Computed values

DyPd2Ge2 (space group I4/mmm); r²SCAN; Tc (μ* = 0.10, no 4f moments) 1.7 K; Tc (μ* = 0.16, no 4f moments) 0.59 K
TbRhSn (space group P-62m); r²SCAN; Tc (μ* = 0.10, no 4f moments) 2.1 K; Tc (μ* = 0.16, no 4f moments) 0.99 K
Ho2AlSi2 (space group Immm); r²SCAN; Tc (μ* = 0.10, no 4f moments) 0.65 K; Tc (μ* = 0.16, no 4f moments) 0.00 K
SmRhGe (space group Pnma); r²SCAN; Tc (μ* = 0.10, no 4f moments) 2.0 K; Tc (μ* = 0.16, no 4f moments) 0.73 K
HoRh (space group Pm-3m); r²SCAN; Tc (μ* = 0.10, no 4f moments) 0.00 K; Tc (μ* = 0.16, no 4f moments) 0.00 K
NdCuSi (space group P63/mmc); r²SCAN; Tc (μ* = 0.10, no 4f moments) 0.11 K; Tc (μ* = 0.16, no 4f moments) 0.00 K
Ho2CdGe2 (space group P4/mbm); r²SCAN; Tc (μ* = 0.10, no 4f moments) 0.00 K; Tc (μ* = 0.16, no 4f moments) 0.00 K
Tm2Cu2In (space group P4/mbm); r²SCAN; Tc (μ* = 0.10, no 4f moments) 2.0 K; Tc (μ* = 0.16, no 4f moments) 0.76 K